r²SCAN+D3(BJ) predicts that ZrSnS4 (C2/m) has a mean atomic volume of 23.1 Å3/atom.